Simulation summary

Hf2SnSe6 [C2/m, No. 12] | HSE06 hybrid DFT (remark: doubtful: it includes the strain energy of another functional's geometry) | ΔH_f: -1.12 eV atom⁻¹
ZrBi [P2_13, No. 198] | PET-OMAD-S (machine-learned potential) | ΔH_f: -0.49 eV atom⁻¹
Cr2PtCu [P4/mmm] | PET-OMat-S (machine-learned potential) | ΔH_f: 0.08 eV atom⁻¹
TaV2W2Si10 [I4/mmm] | optPBE-vdW (remark: doubtful: it includes the strain energy of another functional's geometry) | ΔH_f: -0.24 eV atom⁻¹
HfTi2PdNi3P4 [Pm] | GGA-PBEsol | ΔH_f: -1.02 eV atom⁻¹
K2CdZnF6 [Fm-3m, No. 225] | GGA-PBEsol | ΔH_f: -2.47 eV atom⁻¹
InSiGe2C3N [Pm, No. 6] | GGA-PBEsol | ΔH_f: 0.18 eV atom⁻¹
Co4Ga3Sn [R-3m] | AM05 (remark: doubtful: it includes the strain energy of another functional's geometry) | ΔH_f: -0.24 eV atom⁻¹
TaTi2SiC4 [P3m1, No. 156] | HSE06 hybrid DFT (remark: doubtful: it includes the strain energy of another functional's geometry) | ΔH_f: -0.17 eV atom⁻¹
Sc2RuPd [Fm-3m, No. 225] | GGA-PBEsol | ΔH_f: -0.77 eV atom⁻¹
Y3Sc3C2 [C2/m], C2/m order with 61% unlike pairs | r2SCAN meta-GGA | ΔH_f: -0.34 eV atom⁻¹
Au6NiBi [P4/mmm] | GGA-PBEsol | ΔH_f: 0.09 eV atom⁻¹